bare, unpassivated NiSi(010) (space group No. 62, Pnma setting, b shortest), surface Si atom (bonded to 6 Ni and Si, and to Mo of the adsorbate; 1.1 Å below the adsorbate-free surface's top heavy atom) beside intact adsorbed MoO2Cl2, adsorbed at an areal density of 0.89/nm²
functional: r2SCAN+rVV10
remark: the thin slab distorts; the surface is metastable, as it has a lower form
shortest bond length Si-Ni: 2.29 Å
longest bond length Si-Ni: 2.69 Å
bond length Si-Si: 2.49 Å
bond length Si-Mo (to the adsorbate): 2.79 Å